Computed values

At the r2SCAN+U level, UK2Br5 (Pnma, No. 62) shows a total magnetic moment per atom of 0.38 Bohr magnetons per atom. At the GW (G0W0@r2SCAN) level, double perovskite NbLa2LiO6 shows a VBM quasiparticle weight Z of 0.76 and a CBM quasiparticle weight Z of 0.80. At the r2SCAN meta-GGA level, Nb2C (Pnma) shows a worst-axis ρ_0λ of 44.8 ×10⁻¹⁶ Ω m². At the r2SCAN meta-GGA level, MnZrHf2 (Cmcm, No. 63) shows an average Hf Bader charge of 0.35 e, an average Zr Bader charge of 0.69 e and an average Mn Bader charge of -1.38 e. At the r2SCAN meta-GGA level, GaZn7Ba2 (P-4m2, No. 115) shows a density of electronic states at ε_F of 0.66 per eV per atom. According to r2SCAN meta-GGA, TcLi2Na3O6 (C2/m, No. 12) has a DOS effective mass m_d* of the conduction band of 3.8 m₀, an effective density of states for electrons at T = 300 K of 1.9e+20 cm⁻³, an energy separation to the next conduction band of 0.17 eV, a m_h* of 4.4 m₀, a hole DOS mass m_dh of 11 m₀ and an effective valence band density of states (300 K) of 9.4e+20 cm⁻³. According to r2SCAN meta-GGA, Sn2Zn2YbBa (P-3m1, No. 164) has an average Ba Bader charge of 1.24 e, an average Yb Bader charge of 1.33 e, an average Zn Bader charge of -0.26 e and an average Sn Bader charge of -1.03 e. At the r2SCAN meta-GGA level, GaNb4GeC2 (P-6m2, No. 187) shows an EFG V_zz (Ga) of -13.4 ×10²¹ V/m², a η_Q(Ga) of 0.00, an absolute value of the nuclear quadrupole coupling constant of gallium of 55.3 MHz, a highest nuclear quadrupole resonance frequency of gallium of 27.6 MHz, an EFG V_zz (Ge) of -14.4 ×10²¹ V/m² and a η_Q(Ge) of 0.00. At the r2SCAN meta-GGA level, Cr4InCoSe8 (F-43m, No. 216) shows an average Bader volume of Co of 15.4 Å^3, an average Bader volume of In of 20.8 Å^3, an average Bader volume of Cr of 10.9 Å^3 and an average Bader volume of Se of 27.8 Å^3. At the r2SCAN+rVV10 level, La6S5 (C2/m, No. 12) shows a CIE 1976 lightness of 71, an a* value of 3, a CIELAB b* of 26 and a chroma C* of 26. At the r2SCAN meta-GGA level, AlZnBaF7 (P2_1/c, No. 14) shows a number of electrons in occupied 2p states per F atom of 5.8 and a centre of gravity of the occupied F 2p states with respect to the top of the valence band of -2.40 eV. At the r2SCAN meta-GGA level, Pt2ScYSb2 (Pm, No. 6) shows a number of electrons in occupied 5s states per Sb atom of 1.6, a centre of gravity of the occupied Sb 5s states with respect to the top of the valence band of -10.28 eV, a number of electrons in occupied 5p states per Sb atom of 3.7 and a centre of gravity of the occupied Sb 5p states with respect to the top of the valence band of -3.65 eV. According to r2SCAN meta-GGA, Ba2Pd4GeSb3 (P-4m2) has a CIE 1976 lightness of 76, an a* value of 3, a CIELAB b* of 34 and a chroma C* of 34. At the r2SCAN meta-GGA level, Zr6CCl14 (Cmce, No. 64) shows a modulus of elasticity in shear of 16.7 GPa, an E of 40.8 GPa, a Poisson ratio of 0.22, a calculated density of 3.35 g cm⁻³, a hydrostatic bulk modulus of 23.8 GPa and an A^U of 0.63. According to r2SCAN meta-GGA, Co2Sr4BaN4 (P4/ncc, No. 130) has a formation energy relative to the convex hull of 0.0 meV/atom, an atomization energy per atom of 4.11 eV/atom and a calculated density of 4.58 g cm⁻³. According to r2SCAN meta-GGA, Ga2AuAg5 (Immm, No. 71) has a calculated electronic band gap E_g with SOC included of 0.00 eV.